Simulation summary

| compound | symmetry | system | theory | remark | result |
|---|---|---|---|---|---|
| α-cristobalite SiO₂(101) surface with 4.9 single silanol groups per nm² | - | band of the symmetric C-H stretch of CH3 bonded to N (4 modes per cell) at the reacting site after the step O-SiMe3* + SiH(NMe2)3 → O-SiH(NMe2)2* + SiMe3(NMe2) (earlier: SiMe3(NMe2) binds at O-H and loses NMe2 as HNMe2), 1.6 nm² supercell | DFT (PBEsol) | the product may have lower forms | mean length of the stretching bonds 1.108 Å |
| a-In-Ga-O (cation ratio In:Ga = 1:1) | - | Ga atom (bonded to 4 O; to 5 O without the defect; 2.28 Å from the defect) at interstitial H (charge -1; as a hydroxyl; nearest metals Ga at 2.3 Å, Ga at 2.6 Å, In at 2.6 Å, Ga at 2.6 Å and In at 2.7 Å) | HSE06 on r2SCAN geometries | such values missed their lab check; a learned potential made the glass; metals trap two of the electrons, and in HSE06 such forms are almost never as stable as charge +1; includes a lasting rearrangement of the glass | quadrupole coupling C_Q of ⁷¹Ga 27.8 MHz |
| reaction Rh(MeCp)(chd)* → Rh(chd)* + (MeCp)* on Rh(100) | - | chd: 1,3-cyclohexadiene | r2SCAN+rVV10//rev-vdW-DF2 | this method puts whole depositions too far uphill; an adsorbed state has a lower form, perhaps behind a barrier | reaction energy (each species adsorbed separately) -3.20 eV |
| 3C-SiC | - | magnesium on the carbon site, uncharged, Mg shifted off its lattice site, akin to an interstitial next to a vacancy, 1E20 defects per cm³ | r2SCAN + T-matrix and Boltzmann transport | this method missed its lab check; may not be converged in the phonon mesh | lattice thermal conductivity at 200 K 268 W/(m K); lattice thermal conductivity at 400 K 147 W/(m K); lattice thermal conductivity at 600 K 106 W/(m K) |
| restructured bare (001) surface of monoclinic ZrO₂ following uptake of 11.2 HF per nm² | - | surface unit cell of 1.07 nm² | r2SCAN+rVV10 | a rebuilt layer, which a real surface needn't reach; from a provisional projection | mean F-Zr ICOHP (added F bonded to 2 Zr) -3.66 eV; mean F-Zr bond order ICOBI (added F bonded to 2 Zr) 0.38 |
| Hf₀.₅Zr₀.₅O₂ in the monoclinic P21/c phase | - | polar-phase (011) in-plane lattice, ε∥ = 0%, this phase in its lowest-energy epitaxial orientation, single quasirandom Hf₁₆Zr₁₆O₆₄ supercell | HSE06 on r2SCAN+rVV10 geometries | not checked against measurements | highest filled level relative to the polar Pca21 film's (aligned at the anions) -0.10 eV; lowest empty level relative to the polar Pca21 film's (aligned at the anions) -0.16 eV |
| dimerized Ge(100) (2×1) fully covered by OH/H pairs, one per dimer, with the OH groups in line along one side of the row | - | O atom (in O2; bonded to O, and to Ge of the surface; one of 2 alike) of reacted O3 (split into O (on Ge) and O2 (on Ge)), surface coverage 0.78 nm⁻² | r2SCAN on r2SCAN+rVV10 geometries | other products may be lower | Bader charge of O (ground state) -0.64 e; range of the initial-state O 1s shifts over the like atoms (highest less lowest) 0.13 eV |
| InP | - | oxygen-silicon pair (O_P–Si_In), charge +1, spin 1/2, about Cs symmetry, nucleus: O with 1 Si at 1.62 Å and 1 In at 2.27 Å, part of the defect, 3.2 Å from the atom with the most spin | r2SCAN on HSE06 geometries | this charge is never the stable one; in a test radical the isotropic part was over 25% off the all-electron value | isotropic ¹⁷O hyperfine coupling a -120 MHz; axial ¹⁷O hyperfine coupling b (A∥ = a + 2b) -4.82 MHz |
| a-Ga-Zn-O (cation ratio Ga:Zn = 1:5) | - | O atom (neighbours Ga at 1.82 Å (which has 4 O), Zn at 1.93 Å (4 O), Zn at 1.96 Å (3 O); 2.5 Å from the defect) at an O vacancy (charge 0; the missing O was bonded to 1 Ga and 3 Zn; nearest metals Zn at 1.5 Å, Zn at 1.6 Å, Zn at 1.6 Å, Ga at 2.6 Å and Zn at 3.2 Å), broadened by 1 eV, energy scale aligned to the experimental peak of ZnO | r2SCAN with half a core hole | not checked against measurements; a learned potential made the glass | peak cross-section of the O K-edge absorption (1st of 2 peaks) 0.95 Mb; peak cross-section of the O K-edge absorption (2nd of 2 peaks) 0.59 Mb |
| product complex of the gas-phase ligand exchange SiH(CH3)2(N(CH3)2) + Al(CH3)3 → Si(CH3)3(N(CH3)2) + AlH(CH3)2 | - | total electron spin 0 | ωB97X-D3(BJ) | - | Si-H distance (bond that the reaction breaks) 3.15 Å; Si-H Mayer bond order (bond that the reaction breaks) 0.03; Al-C distance (bond that the reaction breaks) 3.49 Å; Al-C Mayer bond order (bond that the reaction breaks) 0.00; Si-C distance (bond that the reaction forms) 1.86 Å; Si-C Mayer bond order (bond that the reaction forms) 1.19 |
| amorphous phase of GeSe₂ | - | one CO2 molecule | transition-state theory on r2SCAN+rVV10 | not checked against measurements; a learned potential made the glass; may hold only below about 10^5 Pa; uncertain by an order of magnitude or more; a real film may be far more permeable; in some cells counted from a lower form of the glass, or the top is approximate, as no saddle converged | log10 of the permeability in mol/(m s Pa) (dilute gas, 25 °C, median over 5 cells) -23.0 |
| clean GaAs(110) | - | reaction PH3(g) → PH2* + H* (dissociative adsorption; PH2 goes to the Ga atom and H to the Sb atom) at two bonded surface atoms (bare Ga and bare Sb), 1.35 nm² cell | RPBE//r2SCAN+rVV10 | not checked against measurements | adsorption energy before reaction (negative if bound) -0.16 eV; reaction energy (from the separated reactants to the product) 0.67 eV |
| β-Si₃N₄(0001) carrying 6.0 nm⁻² NH₂ and 6.0 nm⁻² NH, NH₂-to-Cl exchanged at 6.0 nm⁻² | - | one impact of a neutral 25 eV Ar atom, projectile launched perpendicular to the surface, aimed to miss hydrogen at height 0.7 Å by 0.08 Å and nitrogen at depth 0.1 Å by 0.49 Å, 0 K substrate, negative depths lie above the highest host atom | r2SCAN molecular dynamics | one trajectory, not a mean | kinetic energy of the slab (at 1.2 fs) 0.00 eV; kinetic energy of the slab (at 7.1 fs) 0.00 eV; kinetic energy of the slab (at 13 fs) 0.00 eV; kinetic energy of the slab (at 19 fs) 0.04 eV; kinetic energy of the slab (at 25.1 fs) 0.49 eV; kinetic energy of the slab (at 32.7 fs) 3.78 eV |
| BN in the cubic F-43m structure with 1.56% of the B atoms replaced by Be (1.3×10²¹ cm⁻³) | - | periodic charge-neutral doping, pristine r2SCAN lattice constants, SOC not included | HSE06 on r2SCAN geometries | not checked against measurements | band velocity relative to the undoped band's (corrected for the array's band folding, at the Fermi surface) 0.94; spectral weight kept by the unfolded band (at the Fermi surface) 88 %; share of the band on Be (at the Fermi surface) 2.0 %; share of the band on the replaced atom before doping (at the Fermi surface) 0.3 % |
| single Al adatom at an A-type step on Al(111) with W in every other edge site | - | - | transition-state theory on r2SCAN+rVV10 with PBEsol's prefactor | this method missed its lab check on barriers; the search for paths was incomplete; the adatom is metastable, as it's lower once it enters or rearranges the surface; probably depends on the cell's size; the slab's magnetism may be an artefact; the added element's arrangement is assumed; only a scale, as the barrier is under 3 kT | rate per path of descending the step by exchange (25 °C) 3.3e+12 s⁻¹; rate per path of descending the step by exchange (100 °C) 3.3e+12 s⁻¹; rate per path of descending the step by exchange (250 °C) 3.3e+12 s⁻¹; rate per path of descending the step by exchange (400 °C) 3.3e+12 s⁻¹ |
| Ga₂O₃ (amorphous) | - | Ga atom (with a share of the trapped electrons; neighbours O at 1.87, 1.96 and 2.02 Å; nearest metal Ga at 2.53 Å; 5.79 Å from the defect) at interstitial H (charge -1; as a hydroxyl; nearest metals Ga at 2.5 Å, Ga at 2.5 Å, Ga at 2.7 Å, Ga at 2.9 Å and Ga at 3.1 Å) | HSE06 on r2SCAN geometries | such values missed their lab check; a learned potential made the glass; metals trap two of the electrons; the sign means little, as η is near 1 | quadrupole coupling C_Q of ⁷¹Ga -24.1 MHz; field-gradient asymmetry η 1 |
| Pd₂Al₃ | P3̄m1 | freestanding [21̄1̄0]-oriented nanowire, 0.49 nm in diameter,, 5 atoms per unit cell, composition Al₃Pd₂, T = 300 K, transport along the wire axis | PBEsol on rescaled r2SCAN geometries | not checked against measurements; partly reconstructed from the ideal cut | ballistic conductance 3.00 G₀; ballistic conductance per cross-sectional area 1.24 ×10¹⁵ S/m²; ratio to the bulk's ballistic conductance per area 2.22; ratio to the bulk's conductivity (at the same constant relaxation time) 2.43 |
| elementary step NH₃* → NH₂* + H* on Ru(101̄5) precovered with 1.8 cyclopentadienyl groups per nm² | - | 1.69 nm² surface supercell | r2SCAN+rVV10//rev-vdW-DF2 | the same calculation in rev-vdW-DF2 missed its lab check on clean surfaces' barriers; any barrier to entering the layer is left out | energy of the transition state relative to the gas-phase reactant -0.29 eV |
| H₂O₂* → OOH* + H* on Ir(111) precovered with 1.9 hfac nm⁻² | - | 1.61 nm² cell, hfac: hexafluoroacetylacetonate | rev-vdW-DF2 | this method missed its lab check on clean surfaces' barriers; the barrier may be far too high, as the path may not begin at the reactant's lowest pose; any barrier to entering the layer is left out; only an estimate, as no saddle converged; a reactant or product has no intact minimum; further bonds break past the saddle | energy of the transition state relative to the gas-phase reactant -0.23 eV |
| Si₃N₄ layer on the (001) surface of silicon | - | N atom (bonded to 2 Si at 1.63 to 1.65 Å with an angle of 133°; 2.9 Å from the defect's centre; 0.3 Å into the amorphous Si3N4 from the interface) at interstitial H (charge +1; 2.2 Å into the Si from the interface) in a stack | PBEsol ΔSCF on HSE06 geometries | atoms' shifts narrowly missed their lab check; one small model of the interface | core-level N 1s binding-energy shift (relative to the same atom without the defect) 0.67 eV; initial-state part of the N 1s shift (relative to the same atom without the defect) 0.64 eV; final-state (screening) part of the N 1s shift (relative to the same atom without the defect) 0.03 eV |
| rutile (TiO₂) | - | platinum on the titanium site, charge +2, spin 1, about C1 symmetry, nucleus: Ti with 6 O at 1.81 to 2.14 Å, 2.14 Å from the atom with the most spin, mean of 2 alike | PBEsol on HSE06 geometries | not checked against measurements | quadrupole coupling eQVzz/h of ⁴⁷Ti -21.5 MHz |
| gas-phase abstraction reaction between Rh(EtCp)(CO)2 and OH yielding Rh(cyclo[C(CHCH₃)CHCHCHCH])(CO)₂ plus H₂O | - | - | r2SCAN-D4//ωB97X-D3(BJ) | the same calculation in ωB97M-V missed its lab check on activation energies | activation enthalpy at 298 K (from separated reactants, doublet path) -59.6 kJ/mol |
| pristine (111) facet of Pd | - | ordered monolayer of the thiol C4H10S (R-SH → RS* + ½ H2, R = butyl) | r2SCAN+rVV10 on rev-vdW-DF2 geometries | this kind of calculation missed its lab check; r2SCAN+rVV10's magnetism here may be an artefact | packing density with the lowest energy per molecule (out of 3.81, 4.36 and 5.09) 3.81 molecules/nm² |
| polar orthorhombic (Pca21) HfO2 with Ba on 6.25% of the cation sites and compensating vacancies on 3.12% of the O sites | - | clamped to the polar phase's (001) plane at 0% biaxial strain, in its own lowest orientation, one quasi-random Hf30Ba2O62 cell | HSE06 on r2SCAN+rVV10 geometries | not checked against measurements | highest filled level relative to the polar Pca21 film's (aligned at the anions) 0.00 eV; lowest empty level relative to the polar Pca21 film's (aligned at the anions) 0.00 eV |
| two-step (AB) thermal ALD of Pt on single-crystal Pt(111), A = PtF₆, B = N₂H₄ | - | doses: 10 Pa for 2 s then 100 Pa for 10 s, with 5 s purges | a mean-field microkinetic model on r2SCAN+rVV10//rev-vdW-DF2 (worse than guessing on published processes) | this model missed its lab check; near this end, the outcome rests on a by-product's vapour pressure, which is very unsure | highest temperature of the ALD window (scanned from 50 to 400 °C) 225 °C |
| Al₃Ir | P6₃/mmc | freestanding [21̄1̄0]-oriented nanowire, 1.6 nm in diameter,, 56 atoms per unit cell, composition Al₄₂Ir₁₄ | RPBE on rescaled r2SCAN geometries | partly reconstructed from the ideal cut; a slightly lower magnetic state may exist | density of states at the Fermi level 0.315 states/(eV atom) |
| the gas-phase protolysis BI(CH3)2 + HI → BI2CH3 + CH4 | - | - | PW6B95-D3(BJ)//ωB97X-D3(BJ) | the same calculation in ωB97M-V missed its lab check on activation energies | activation enthalpy at 298 K (from separated reactants, singlet path) 87.7 kJ/mol |
| adsorbate-free wurtzite-type ZnO(101̄0) | - | etch step CF3I(g) → CF3 (on 1 O) + I (on 2 Zn) (CF3I breaking its C-I bond), 1.34 nm² supercell | HSE06-D3(BJ)//r2SCAN+rVV10 | not checked against measurements | activation barrier (from the adsorbed state) 1.94 eV; transition-state energy (relative to the separated reactants) 0.98 eV; reverse barrier 4.13 eV |
| Ge-substituted BAs (F-43m, As-site dopant fraction 3.12%, dopant concentration 1.1×10²¹ cm⁻³) | - | neutral dopant in a -43m configuration, repeated periodically, cell clamped at the dopant-free r2SCAN lattice | r2SCAN meta-GGA | not checked against measurements | mean nearest-neighbor distance of Ge 2.077 Å; displacement of Ge from the lattice site 0.00 Å; mean nearest-neighbor distance of the replaced atom in the undoped host 2.072 Å |
| Cu₂O | Pn3̄m | hydrogen in an interstitial position, Cs geometry, charge q = +1 | r2SCAN meta-GGA | the structure may be metastable in r2SCAN | bond length H-O (at the defect) 0.981 Å; distance H···O (to the nearest acceptor that the defect's H faces) 2.151 Å; net spin moment 0 μB |
| dimerized Si(100) (2×1) fully covered by OH/H pairs, one per dimer, with the OH groups in line along one side of the row | - | Nb atom (bonded to 5 Cl, and to O of the surface) of intact adsorbed NbCl5, surface coverage 0.85 nm⁻² | PBEsol ΔSCF on r2SCAN+rVV10 geometries | its lab check passed, but had no case like this; the surface is metastable, as it has a lower form; its calibration, in a metal, may not carry over; less sure, as electrons probably drifted into a level that the hole pulls down; less sure for a transition metal in a compound | core-level Nb 3d5/2 binding energy (from the vacuum level of the adsorbate-free surface, calibrated to one measured line) 210.70 eV |
| amorphous oxide with a metal composition of In:Ga:Zn = 3:2:1 | - | O atom (bonded to 1 In and 2 Ga; 3.09 Å from the defect) at an O vacancy holding one H (charge +1; as H on metal; the missing O was bonded to 2 In, 1 Ga and 1 Zn; nearest metals Ga at 1.9 Å, Zn at 2.1 Å, In at 2.3 Å, In at 2.7 Å and In at 3.2 Å) | r2SCAN meta-GGA | not checked against measurements; a learned potential made the glass; without the cell's charged background, about 0.2 eV higher per unit of positive charge; with the core hole its sign may differ | initial-state O 1s binding-energy shift (relative to its element's mean in the defect-free film) 0.20 eV; initial-state O 1s binding-energy shift (relative to the same atom without the defect) 0.11 eV |